We ran GAM on SrCo3B (space group Imma, No. 74) and found that its volume is 15.5 Å³/atom. When Hf2Co2SiGe3 (space group Amm2, No. 38) is calculated with r2SCAN, the volume is 15.3 Å³/atom.